When a N substitutional on O (N_O) in cubic MgO (space group Fm-3m) (q = -1) is calculated with HSE06 (partly with r²SCAN force constants) + T-matrix (remark: not checked against measurements; the defect's scattering is probably a little low; a charged defect's resonance can depend on the cell's size), the lowest resonance frequency in phonon scattering from the phase shifts, including broad resonances is 9.7 THz.
When a Pt substitutional on Ga (Pt_Ga) in hexagonal GaN (-1 charge state with 2 unpaired e⁻) is calculated with HSE06 (partly with r²SCAN force constants) + T-matrix (remark: not checked against measurements; the defect's scattering is probably a little low; a charged defect's resonance can depend on the cell's size; leaves out scattering by the defect's spin or reorientation), the lowest resonance frequency in phonon scattering from the phase shifts, including broad resonances is 1.4 THz.
We ran r²SCAN + T-matrix on oxygen vacancies in corundum-type Ga2O3 (q = +2) (remark: not checked against measurements; the defect's scattering is probably a little low; a charged defect's resonance can depend on the cell's size; the change in the bonds probably reaches beyond the atoms calculated; a lower structure may have been missed; this charge state may not be the stable one) and found that its lowest resonance frequency in phonon scattering from the phase shifts, including broad resonances is 7.5 THz.
We ran r²SCAN + T-matrix on interstitial Cu in 4H-SiC (space group P63mc) (4H polytype, charge +1) (remark: not checked against measurements; the defect's scattering is probably a little low; a charged defect's resonance can depend on the cell's size) and found that its lowest resonance frequency in phonon scattering from the phase shifts, including broad resonances is 4.8 THz.
We ran PBEsol (partly with r²SCAN force constants) + T-matrix on the Si interstitial (Si_i) in zinc-blende AlAs (q = +2) (remark: not checked against measurements; the defect's scattering is probably a little low; a charged defect's resonance can depend on the cell's size) and found that its lowest resonance frequency in phonon scattering from the phase shifts, including broad resonances is 1.8 THz.
We ran HSE06 (partly with r²SCAN force constants) + T-matrix on Ca on C's site in C (space group Fd-3m) (charge -2) (remark: not checked against measurements; from a small supercell, whose images affect the defect strongly) and found that its lowest resonance frequency in phonon scattering from the phase shifts, including broad resonances is 4.0 THz.
We ran r²SCAN + T-matrix on a S substitutional on O (S_O) in corundum (Al2O3) (+4 charge state, S relaxes to an interstitial-like position next to the vacated site) (remark: not checked against measurements; the defect's scattering is probably a little low; a charged defect's resonance can depend on the cell's size) and found that its lowest resonance frequency in phonon scattering from the phase shifts, including broad resonances is 3.8 THz.
When an In substitutional on Si (In_Si) in zinc-blende Ge0.5Si0.5 (ordered structure, -1 charge state) is calculated with HSE06 (partly with r²SCAN force constants) + T-matrix (remark: not checked against measurements; the real, disordered material conducts heat much less well), the lowest resonance frequency in phonon scattering from the phase shifts, including broad resonances is 2.1 THz.
We ran HSE06 (partly with r²SCAN force constants) + T-matrix on an As substitutional on Hf (As_Hf) in monoclinic HfO2 (q = -1) (remark: not checked against measurements; the defect's scattering is probably a little low; a charged defect's resonance can depend on the cell's size; the host's anharmonic force constants fit less well than usual) and found that its lowest resonance frequency in phonon scattering from the phase shifts, including broad resonances is 8.1 THz.
When a Sb substitutional on P (Sb_P) in zinc-blende BP (neutral charge state) is calculated with r²SCAN + T-matrix (remark: not checked against measurements), the lowest resonance frequency in phonon scattering from the phase shifts, including broad resonances is 4.7 THz.
When a substitutional Mo impurity (Mo_Si) in diamond cubic Si (space group Fd-3m) (charge q = 0, 2S = 2) is calculated with HSE06 (partly with r²SCAN force constants) + T-matrix (remark: not checked against measurements; leaves out scattering by the defect's spin or reorientation; from a small supercell, whose images affect the defect strongly), the lowest resonance frequency in phonon scattering from the phase shifts, including broad resonances is 2.4 THz.
We ran r²SCAN + T-matrix on a H substitutional on As (H_As) in c-BAs (charge-neutral defect, H displaced from the lattice site after relaxation) (remark: not checked against measurements) and found that its lowest resonance frequency in phonon scattering from the phase shifts, including broad resonances is 7.8 THz.
We ran r²SCAN + T-matrix on Si on O's site in bixbyite In2O3 (space group Ia-3) (charge +4, Si relaxed off the site, like an interstitial beside a vacancy) (remark: not checked against measurements; the defect's scattering is probably a little low; a charged defect's resonance can depend on the cell's size) and found that its lowest resonance frequency in phonon scattering from the phase shifts, including broad resonances is 1.5 THz.